formula	symmetry	method	remark	CBM effective mass [m₀]
aluminum scandium oxide AlScO3	P21/m, monoclinic	AM05	-	2.64
Ba4SeSH4	Cmmm, orthorhombic	DFT (r2SCAN)	-	0.52
NaICl	P1	hybrid DFT (HSE06)	-	0.88
beryllium mercury zinc telluride Be2HgZnTe4	P3m1, trigonal	MGGAC	-	0.52
barium tin telluride BaSn2Te3	P-3m1, trigonal	DFT (r2SCAN)	-	0.20
yttrium palladium phosphide YPdP	F-43m, cubic	EV93	doubtful	0.51
intermetallic HfOsIrAl	F-43m, cubic	DFT-PBEsol	doubtful	0.35
zinc scandium indium oxide Zn2ScIn3O8	R-3m, rhombohedral	DFT-PBEsol	-	0.23